First-principles data

According to DFT (r2SCAN), MgCd2ZnTe4 (R3m) has a conduction-band effective mass of 0.13 m0. At the DFT (PBEsol) level, InGa<sub>3</sub>Al<sub>2</sub>N<sub>6</sub> (indium gallium aluminum nitride) (P-4m2) shows a conduction-band effective mass of 0.20 m0. At the DFT (r2SCAN) level, TlZrS<sub>2</sub>Cl (P2<sub>1</sub>/m) (remark: doubtful) shows a conduction-band effective mass of 0.98 m0. At the LAK level, BeSnPAs (Cc) shows a conduction-band effective mass of 0.34 m0. At the DFT-LDA level, monoclinic Ba₂SrTeS₂ (Cm, monoclinic) (remark: doubtful) shows a conduction-band effective mass of 0.42 m0. According to hybrid DFT (HSE06), KSr<sub>2</sub>SbO (P4/mmm) has a conduction-band effective mass of 0.19 m0. According to DFT-LDA, NaCd<sub>2</sub>InS<sub>4</sub> (sodium cadmium indium sulfide) (I-42m) has a conduction-band effective mass of 0.17 m0. According to PBEsol+D3(BJ), ordered In<sub>0.5</sub>GaAl<sub>0.5</sub>O<sub>3</sub> (R-3) has a conduction-band effective mass of 0.26 m0. At the hybrid DFT (HSE06) level, Zn<sub>2</sub>SiSeS<sub>3</sub> (P1) shows a conduction-band effective mass of 0.24 m0. According to DFT (PBEsol), Ga<sub>3</sub>AlBP<sub>5</sub> (Imm2) has a conduction-band effective mass of 0.40 m0. At the SCAN+rVV10 level, Cs2Na2Mg4AsP3 (I4mm) shows a conduction-band effective mass of 0.22 m0. At the DFT (PBEsol) level, MgBe<sub>3</sub>O<sub>4</sub> (magnesium beryllium oxide) (Cm) shows a conduction-band effective mass of 0.48 m0. According to DFT (PBEsol), LiZnPSe<sub>4</sub> (I-4) has a conduction-band effective mass of 0.97 m0. According to DFT-LDA, Zn2BiSbO6 (R-3) has a conduction-band effective mass of 0.32 m0. According to TASK, SrPdH<sub>6</sub> (strontium palladium hydride) (R-3m) has a conduction-band effective mass of 0.39 m0. At the DFT (r2SCAN) level, RbSc2Cl7 (Cmmm) shows a conduction-band effective mass of 1.39 m0. According to rVV10, CuNCO (Cmcm) has a conduction-band effective mass of 0.60 m0. At the GLLB-SC level, BaSiSe3 (C2/m) shows a conduction-band effective mass of 0.77 m0. According to r2SCAN+D3(BJ)-ATM, K2GaInO4 (P2/m) has a conduction-band effective mass of 0.33 m0. According to GAM, Fr2AgBiBr2Cl4 (I4/mmm) has a conduction-band effective mass of 0.37 m0. At the r2SCAN+D3(BJ) level, SiGeTe2I2 (P-1) shows a conduction-band effective mass of 0.18 m0. At the DFT (PBEsol) level, Al<sub>4</sub>PN<sub>3</sub> (Pm-3m) shows a conduction-band effective mass of 0.26 m0. At the TASK level, Zr<sub>3</sub>Si<sub>3</sub>N<sub>8</sub> (R-3m) shows a conduction-band effective mass of 0.52 m0. At the DFT (PBEsol) level, BaPbBO<sub>3</sub>Br (P3) shows a conduction-band effective mass of 1.37 m0.